Simulation summary

Crystal & System & Theory & Remark & Result \\
\hline
F_O in amorphous In-Ga-Zn-O (In:Ga:Zn = 5:1:6) & n-type limit (E$_F$ at the CBM), chemical potentials set by ½F$_2$ and ½O$_2$, original first shell of the O site: Ga at 1.82 Å, In at 2.15 and 2.16 Å & DFT-HSE06 & a learned potential made the glass; not checked against measurements; one site in one model; may include the glass's own relaxation & charged-state formation energy (q = +1) -0.98 eV; charged-state formation energy (q = -1) 1.81 eV \\
a single Ir adatom on monolayer MoTe2 & unreacted with the surface & DFT-PBEsol & the same calculation in r2SCAN+rVV10 missed its lab check & adsorption energy relative to the isolated gas-phase atom (positive = exothermic) 4.26 eV \\
gaseous Rh(O2CH) & name: (formato)rhodium & ωB97M-V//ωB97X-D3(BJ) & not checked against measurements; a ground state's spin is unsure & EA (adiabatic) 0.91 eV; vertical detachment energy of the anion 1.23 eV \\
polar Pca2₁ HfO$_2$ with cation-site Y and anion-site F fractions of 12.5% and 6.25% respectively & σ = 0, one Hf$_{28}$Y$_4$O$_{60}$F$_4$ SQS supercell, coherent polarization reversal with polar/spacer layer exchange & HSE06 on r2SCAN+rVV10 geometries & not checked against measurements; may be too low, as this method's own top may lie elsewhere; another path to the same state is lower & energy barrier to polarisation reversal, ΔE$_b$ 73.4 meV per formula unit \\
SiSiSi* dissociation to Si$_2$* + Si* at the (321) surface of molybdenum & - & optB88-vdW//rev-vdW-DF2 & not checked against measurements; an adsorbate's atoms are at most weakly bonded to each other & reaction energy at infinite separation of the adsorbed species -0.15 eV \\
Σ29 (730)[001] symmetric tilt grain boundary in fcc Rh & - & r2SCAN + Landauer transport & this method missed its lab check & resistance–area product (RA) 0.454 fΩ m²; ⟨R⟩, average electron reflection probability 51.7 %; Landauer–Büttiker conductance per unit area 1.139 ×10¹⁵ S/m² \\
gas-phase protolysis CoCp2 + HCl → CoCpCl + CpH & - & transition-state theory with Eckart tunneling on ωB97M-V//ωB97X-D3(BJ) & this method missed its lab check on rates; a lower saddle may exist; needs a change of spin, so may be far slower; a path in another spin may be far faster & log10 of the reaction probability per collision (100 °C, doublet path, high-pressure limit) -18.7; log10 of the reaction probability per collision (200 °C, doublet path, high-pressure limit) -15.5; log10 of the reaction probability per collision (300 °C, doublet path, high-pressure limit) -13.5; log10 of the reaction probability per collision (400 °C, doublet path, high-pressure limit) -12.1 \\
amorphous In-Ga-Zn oxide (In:Ga:Zn = 3:1:2) & Ga atom (bonded to 4 O; to 5 O without the defect; 2.18 Å from the defect) at an O vacancy (charge +2; the missing O was bonded to 3 In and 1 Ga; nearest metals Ga at 2.2 Å, In at 2.3 Å, In at 2.4 Å, In at 2.5 Å and Zn at 3.2 Å) & DFT-r2SCAN & not checked against measurements; a learned potential made the glass; without the cell's charged background, about 0.2 eV higher per unit of positive charge; with the core hole its sign may differ & initial-state Ga 1s binding energy relative to the average for gallium in the defect-free film 0.11 eV; initial-state chemical shift of the Ga 1s XPS binding energy from the same atom's defect-free value 0.40 eV \\
the gas-phase dissociative ionization e⁻ + WO(OMe) → WO + OCH3⁺ (rearranged) + 2 e⁻ & - & r2SCAN-D4//ωB97X-D3(BJ) & not checked against measurements; a ground state's spin is unsure & 0 K thermochemical threshold energy 12.16 eV \\
amorphous MoO$_3$ with 4.1 × 10¹⁴ OH/cm² (model of Mo native oxide) & reaction C3H9OSi* + H2 → C3H10OSi + H* at a full inhibitor layer of (dimethylamino)trimethylsilane (bound by SiMe3(NMe2) + H* → SiC3H9* + C2H7N; 2.7 per nm²), surface cell area 1.46 nm², p = 10 Pa & transition-state theory on optB88-vdW//r2SCAN+rVV10 & r2SCAN+rVV10 missed its lab check on layers' densities and losses; a higher saddle may lie on the way; one patch of a glass that a learned potential made; the loss may only thin the layer & log10 of the net turnover frequency in s⁻¹ at 150 °C, neglecting competing reactions -13.2; log10 of the net turnover frequency in s⁻¹ at 250 °C, neglecting competing reactions -10.2; log10 of the net turnover frequency in s⁻¹ at 350 °C, neglecting competing reactions -8.2; log10 of the net turnover frequency in s⁻¹ at 450 °C, neglecting competing reactions -6.7 \\
Σ51(117)[1$\bar{1}$0] symmetric tilt GB in fcc Au & - & DFT-PBEsol & the same calculation in r2SCAN missed its lab check & excess energy of the grain boundary per unit area 0.459 J/m^2 \\
gas-phase reaction SbMe2(SiH3) → SbMe2 + SiH3 & - & a collision-limit estimate on ωB97M(2)//PBE0-D3(BJ) & not checked against measurements & upper bound on log10(k∞/s⁻¹) at 200 °C -9.3; upper bound on log10(k∞/s⁻¹) at 300 °C -4.5; upper bound on log10(k∞/s⁻¹) at 400 °C -1.2 \\
amorphous multicomponent oxide with In, Ga and Zn cations in a mole ratio of 1:2:1 & O atom (bonded to 3 In and 1 Ga at 2.04 to 2.22 Å), sample 4, generated by quenching, no defect introduced & HSE06 on r2SCAN geometries & such values missed their lab check; a learned potential made the glass & oxygen-17 quadrupolar coupling C_Q 1.44 MHz \\
a-InGaZnO$_4$ (low density, 5.24 g/cc) & Ga atom (bonded to 4 O; 2.43 Å from the defect) at interstitial H (charge +1; as a hydroxyl; nearest metals Ga at 2.4 Å, Zn at 2.5 Å, In at 2.9 Å, Zn at 2.9 Å and Zn at 3.0 Å) & HSE06 on r2SCAN geometries & such values missed their lab check; a learned potential made the glass; includes a lasting rearrangement of the glass & C_Q(⁷¹Ga) 20.5 MHz \\
4H-SiC(0001), with one H on each top Si atom, after adsorbing 3.1 HCl per nm² & simulation cell with a 0.98 nm² cross-section parallel to the surface & r2SCAN+rVV10 & a rebuilt layer, which a real surface needn't reach; on the hexagonally stacked one of this polytype's two terraces & mean net atomic charge (Bader) of added H with 1 Si neighbors -0.70 e; d(H-Si), mean for added H bonded to 1 Si 1.473 angstrom \\
polar orthorhombic (Pca21) ZrO2 with Si on 6.25% of the cation sites & (111) film at 0% biaxial strain, one quasi-random Zr30Si2O64 cell, uniform polarization reversal with oxygen crossing the cation planes, through Pbcm & HSE06 on r2SCAN+rVV10 geometries & - & calculated band gap (at the transition state) 5.41 eV \\
an O vacancy near the interface of SiO2 on Si0.75Ge0.25(001) strained to Si & 5.7 Å into the amorphous SiO2 from interface 1, total charge 0, reaction: Si-Si + H2 → Si-H + H-Si & HISS & one path at one site in one model; not checked against measurements & relative energy of the initial state (zero: separated neutral site and H$_2$ gas molecule) 0.57 eV; saddle-point energy relative to the neutral site and H$_2$ at infinite separation 2.37 eV; final-state energy on the reaction path, measured from the unreacted neutral site and isolated H$_2$ -1.62 eV \\
gaseous In(MeCp)3 & - & PBE0-D3(BJ) & - & permanent dipole moment 0.65 D; HOMO eigenvalue -5.98 eV; calculated energy difference between the LUMO and the HOMO 4.72 eV; vibrational zero-point energy 869.9 kJ mol⁻¹; standard absolute molar entropy, 298 K 627 J/(mol K); calculated harmonic wavenumber of the strongest IR absorption band 828 1/cm \\
the reaction SiBr2I* → SiBr2* + I* on Si-terminated TaSi2(10-12) & - & RPBE//rev-vdW-DF2 & - & intrinsic activation energy of the surface step, from the adsorbed reactant 0.11 eV \\
the reaction cyclo[C(CH2CH3)(SiI3)CHCHCHCH]* → (EtCp)* + SiI3* on Si-terminated NiSi2(111) & - & r2SCAN+rVV10//rev-vdW-DF2 & the same calculation in rev-vdW-DF2 missed its lab check & intrinsic activation energy of the surface step, from the adsorbed reactant 1.06 eV; transition-state level on the energy profile, with the gas-phase reactant as zero -0.15 eV \\
P at the coincidence-lattice interface between Rh(111) and Si-terminated 3C-SiC(111) & one solute atom per 0.75 nm², with SiC strained 0.7% and 0.7% to fit a 4:3 surface-cell match at 30° rotation & RPBE & the same calculation in r2SCAN missed its lab check; an idealized interface, with no sites tried inside the SiC; the conductor would break within itself first & Δ(2γ_int) per solute atom in the Rice-Wang model, solute on the Rh fracture surface (negative = embrittling) -1.13 eV \\
amorphous SiO$_2$ with a surface Si-CH$_3$ density of 4.1 nm⁻² & etch step (*O)3Si(CH3) + HF(g) + HF(g) → (*O)3SiF + CH4(g) + HF(g) (HF replacing CH3, with a second HF as the proton's relay), four-coordinate Si site, Si-O = 1.62/1.64/1.67 Å and Si-C = 1.85 Å in the initial state, 1.85 Å bond dissociates, 1.45 nm² periodic cell & RPBE//r2SCAN+rVV10 & not checked against measurements; may include the release of crowding strain; one patch of a glass that a learned potential made; one site of one small amorphous model & relative energy of the separated products (separated reactants = 0) -1.66 eV; energy change on forming the adsorbed products from the separated reactants -1.60 eV; ΔE for desorbing both volatile reaction products -0.07 eV \\
adlayer of Cp on Al-terminated θ-CuAl2(001) & 1.46 nm² of surface per periodic cell & r2SCAN+rVV10//rev-vdW-DF2 & not checked against measurements & adlayer formation energy per adsorbate at 0.7/nm², with gaseous CH$_4$ and H$_2$ as reference states 5.75 eV; adlayer formation energy per adsorbate at 1.4/nm², with gaseous CH$_4$ and H$_2$ as reference states 5.73 eV; adlayer formation energy per adsorbate at 2.1/nm², with gaseous CH$_4$ and H$_2$ as reference states 5.73 eV; adlayer formation energy per adsorbate at 2.7/nm², with gaseous CH$_4$ and H$_2$ as reference states 5.69 eV; adlayer formation energy per adsorbate at 3.4/nm², with gaseous CH$_4$ and H$_2$ as reference states 6.05 eV; adlayer formation energy per adsorbate at 4.1/nm², with gaseous CH$_4$ and H$_2$ as reference states 6.19 eV \\
amorphous multicomponent oxide with In, Ga and Zn cations in a mole ratio of 2:2:1 & O atom (bonded to 3 In and 1 Ga at 2.06 to 2.31 Å), sample 5, generated by quenching, no defect introduced & HSE06 on r2SCAN geometries & such values missed their lab check; a learned potential made the glass & oxygen-17 quadrupolar coupling C_Q 1.69 MHz \\
second intermediate in the aqueous cleavage of the Si-N bond of Si(NH2)3-N(SiH3)2 (a cluster model of silicon nitride) by HF2⁻ with NH4⁺ & 3 further explicit waters, etchant at 1 mol/L, its parts already together, associative path; at this point: adduct & B3LYP-D4/C-PCM & - & interatomic distance r(Si-N) for the bond to the departing group 1.742 angstrom; d(Si–F) of the new bond 1.707 angstrom; angle subtended at the central atom by the added group and the leaving group 93 deg \\
beta-gallium(III) oxide & $\mathrm{Be_{Ga}}$–$\mathrm{H_{i}}$ center, charge 0, at a 4-fold site of Ga, Cs symmetry, local vibrational mode: the 3rd highest of 3 & PBEsol at r2SCAN's lattice & its lab check passed, but had no case like this; may lie within the host's longitudinal optical band & harmonic vibrational frequency 844 1/cm \\
gas-phase dissociative electron attachment e⁻ + BH(OtBu) → BH + OtBu⁻ & - & r2SCAN-D4//ωB97X-D3(BJ) & not checked against measurements & 0 K thermochemical threshold energy 3.77 eV \\
reaction Ti(N(CH3)2)2(CH3)Cl* + H* → Ti(N(CH3)2)2Cl* + CH4* on Al-terminated γ-TiAl(110) & - & RPBE//rev-vdW-DF2 & this method puts whole depositions too far uphill & reaction energy at infinite separation of the adsorbed species -0.73 eV \\
a-Al$_2$O$_3$ with an OH site density of 7.2 sites/nm² & acetone adsorbed, cell footprint 1.11 nm² & ωB97M-V//r2SCAN+rVV10 & not checked against measurements; includes a surface proton's move; one patch of a glass that a learned potential made; the slab has a lower form & molecular adsorption energy, E(surface + molecule) − E(surface) − E(molecule) -1.15 eV \\
single H substituting for one O in amorphous In–Zn oxide of composition In:Zn = 1:3 & site-averaged, E$_F$ at the CBM, relative to ½O$_2$ and ½H$_2$ & DD-PBE0 & a learned potential made the glass; not checked against measurements; some of its traps are shallow in r2SCAN, and may ionise in a larger cell & charged-state formation energy (q = -1) 4.60 eV \\
a (111) superlattice of rock-salt MgO and BeO & 3 and 1 cation planes in turn, stress-free, space group C2/m & DD-PBE0 on r2SCAN+rVV10 geometries & not checked against measurements; the rock-salt cell is probably only metastable & calculated band gap 7.99 eV \\
Sn on B's site beside an adatom of H in free-standing monolayer h-BN & - & r2SCAN+rVV10 & depends on the cell's size; not checked against measurements & E$_b$ (neutral pair from neutral constituents, positive means attraction) 3.99 eV \\